Calculated properties

Nb2CS2, point defect Ta_Nb in a sheet, 1 out of 14
functional: LDA
cell parameter a: 3.222 Å
z_max − z_min of the atomic positions: 5.621 Å
average of the 6 shortest interatomic distances from the doping site: 2.326 Å
per-atom area change ΔA/A0: 0.020 %

LiNbO3, (0001)-oriented film, thickness ~9 Å, H replacing the outermost Li atoms
functional: HSE06@PBE
conduction band minimum below the vacuum level: 3.8 eV

trigonal AgIn [P3m1, #156], (11-20)-oriented surface, 6.5-Å-thick slab
functional: optB88-vdW
work function Φ: 4.3 eV

monoclinic Ga2Al3InP4As2 [Cm, #8]
functional: r2SCAN
hole conductivity effective mass (directional harmonic mean): 0.266 m0
mixing enthalpy with respect to Cm GaAl2P2As and Cm GaIn2P2As: 4.381 meV atom⁻¹

monoclinic Ga6Te4SeS [Cm, #8]
functional: PET-MAD-S 1.6+D3(BJ) (machine-learned potential)
E_f: -0.5 eV/atom

trigonal CuInO2 [P3m1, #156], (11-20)-oriented surface, 3.4-Å-thick slab
functional: PBEsol
computed direct band gap: 0.989 eV

PdAg3, (100) film, about 10 Å thick, with Cd for the outermost Pd
functional: PBEsol
density of states N(E) averaged over approximately EF ± 0.2 eV: 0.348 states/eV per atom

Na4OBr2 [I4/mmm], F substituting for O, 1 in 5
functional: LDA
cell parameter a: 4.446 Å
lattice constant c: 14.57 Å
average of the 6 shortest interatomic distances from the doping site: 2.319 Å
change in average atomic volume: 2.586 %